| formula | space group | theory | remark | net magnetic moment [μB/atom] |
|---|---|---|---|---|
| CuGa2TaN4 | Pmn21 | DFT-r2SCAN | - | 0.00 |
| orthorhombic BeGaAl₂GeN₅ | Cmc2₁, #36 | DFT-r2SCAN | - | 0.00 |
| orthorhombic Li₃VO₄ | Pnma, #62 | r2SCAN+U | - | 0.00 |
| Ti2W3N5 | C2/m | DFT-r2SCAN | - | 0.00 |
| orthorhombic Ba₂Bi₂O₅ | Pbam, #55 | r2SCAN+U | - | 0.00 |
| trigonal Pb₂Y₄N₃ | P3̄m1, #164 | DFT-r2SCAN | the magnetic order is undecided | 0.08 |
| rhombohedral CuIrTe₂ | R3m, #160 | optB86b-vdW | - | 0.00 |
| tetragonal Ca₂ScO₃ | I4/mmm, #139 | DFT-r2SCAN | - | 0.00 |
| cubic V₃WC₄ | Pm3̄m, #221 | DFT-r2SCAN | the magnetic order is undecided | 0.00 |
| cubic LaCu₃O₄ | Pm3̄n, #223 | DFT-r2SCAN | - | 0.00 |
| tetragonal WGa | P4/nmm, #129 | DFT-r2SCAN | - | 0.00 |
| orthorhombic InAlGeO₅ | Pbam, #55 | DFT-r2SCAN | - | 0.00 |
| CsGaS₂-mC16 | - | r2SCAN+rVV10 | - | 0.00 |
| tetragonal Ba₂CuInS₄ | I4̄, #82 | DFT-HSE06 | - | 0.00 |
| orthorhombic Li₅InTe₃ | Pnma, #62 | r2SCAN+rVV10 | - | 0.00 |
| orthorhombic LaNiGe₂ | Cmcm, #63 | DFT-r2SCAN | - | 0.00 |
| rhombohedral Li₈Ti₁₂B₃₂Br | R3̄m, #166 | DFT-r2SCAN | - | 0.00 |
| cubic CaAl₂O₄ | Fd3̄m, #227 | DFT-r2SCAN | - | 0.00 |
| trigonal Sr₃Te₂S | P3̄m1, #164 | r2SCAN+rVV10 | - | 0.00 |
| MnFe3GeAs3 | Pm | DFT-r2SCAN | - | 0.00 |
| cubic CsK₇ | Fm3̄m, #225 | DFT-r2SCAN | - | 0.00 |
| monoclinic Fe₃Pd₈ | C2/m, #12 | DFT-r2SCAN | - | 1.11 |
| trigonal NiPd₂Te₂ | P321, #150 | DFT-r2SCAN | - | 0.00 |
| tetragonal Er₄WN₄ | P4/nmm, #129 | DFT-r2SCAN | 4f moments left out | 0.00 |